Within HSE06-D3(BJ)//r²SCAN+rVV10, the etch step (*Si)2SiI2 + HI(g) → (*Si)SiI3 + *SiH (HI breaking the Si-Si back bond; once the site has reacted with 1 HI) on Si(100)-(2×1), with one H on each dimer atom (1.18 nm² cell) (remark: r2SCAN+rVV10 missed its lab check on barriers) is found to have a forward barrier from the adsorbed state of 1.33 eV, a saddle-point energy relative to the separated-reactant asymptote of 1.03 eV, an Ea (reverse) of 1.60 eV and an overall energy barrier (largest rise from any state to a later one) of 1.33 eV.
Within r²SCAN, ZrO2 + 12.5 at.% Pr (cation basis), orthorhombic Pbca, antipolar, with 3.12% of O sites empty to balance the dopant charge (stress-free, one quasi-random Zr28Pr4O62 cell) (remark: not checked against measurements) is found to have a pseudocubic lattice parameter, shortest axis of 5.136 angstrom, a median of the three pseudocubic lattice parameters of 5.191 angstrom and a maximum pseudocubic lattice parameter of 5.274 angstrom.